DFT results

DFT-r2SCAN gives Y5Al2Te (No. 140) an average Bader charge of Y of 1.22 e, an average Bader charge of Al of -2.04 e and an average Bader charge of Te of -1.82 e.